formula & space group & case & theory & remark & result & measured \\
\hline
Mg2SeS & P-6m2 & - & DFT-r2SCAN & - & total magnetic moment per atom 0.00 μB/atom & - \\
cubic Mo$_{26}$Sn & Im-3m & - & DFT-r2SCAN & - & volume 15.8 Å3/atom & - \\
hexagonal ZrWC$_2$ & P6$_3$/mmc & - & DFT-r2SCAN & - & modulus of rigidity 208 GPa; Young's modulus E 510 GPa & - \\
triclinic Ta$_9$Zn$_2$ & P-1 & (001) surface plane & DFT-r2SCAN & on (001), next to Zn & r2SCAN energy of H$_2$O fragments coadsorbed on neighboring sites -0.84 eV & - \\
tetragonal Nb$_2$O$_5$ & P4$_1$2$_1$2 & - & DFT-r2SCAN & - & ρ$_{calc}$ 4.51 g/cm³; E$_{hull}$ (compound itself excluded from the hull) 6 meV atom⁻¹; cohesive energy 6.73 eV per atom & Nb2O5 (phase not stated): density 4.47 g/cm³ (given as specific gravity), cohesive energy 6.85 eV per atom (atomization enthalpy at 298 K, from measured heats, thermochemical cycle) \\
Ba6IrGa2 & P-62m & (11-20) surface & DFT-r2SCAN & - & specific surface energy 0.36 J/m² & - \\
cubic Li$_2$Fe$_3$Ir$_8$Al$_3$ & Pm-3m & (110) surface plane & DFT-r2SCAN & - & specific surface energy 2.45 J/m² & - \\
orthorhombic Sc$_5$Pt$_2$In$_4$ & Pbam & (210) surface plane & DFT-r2SCAN & - & work function Φ 3.87 eV & - \\